Calculated properties

| formula | system | theory | remark | ¹⁷O quadrupolar coupling constant C_Q [MHz] |
|---|---|---|---|---|
| amorphous-phase InGaZnO4 | O atom (bonded to 1 In and 2 Ga at 1.83 to 2.26 Å), no defects, quench #1 | r2SCAN with semicore states | such values missed their lab check; a learned potential made the glass | 5.32 |